the aqueous cleavage of the Ti-O bond of Ti(OH)3-OTi(OH)3 (a cluster model of TiO2) by HF, 6 further explicit waters, etchant at 1 mol/L, a path on which the metal first binds the new group by ωB97M-V/C-PCM//B3LYP-D4 (remark: this method missed its lab check; the change with temperature is unreliable; the metal has fewer neighbors than in many solids, so may react far more easily than its film; the metal may hold too few waters; ωB97M-V's barriers on metals are below measured ones; forms with a further bridge, which can be much lower, were left out) → decadic logarithm of the Eyring–Polanyi rate per bond in s⁻¹ at 80 °C with etchant at 1 mol dm⁻³ 4.2
bilayer of α-In2Se3-type Al2Te3 (fourfold side down) in AbBcA BaAcB stacking, stacking notation starts at the bottom, capitals mark anions by rev-vdW-DF2 (remark: not checked against measurements; rough, as the gap is nearly or fully closed) → potential step (top vacuum minus bottom vacuum) -2093.7 mV, rigid-layer shear mode frequency 11.9 cm-1, ω_LBM (rigid layers) 21.2 cm-1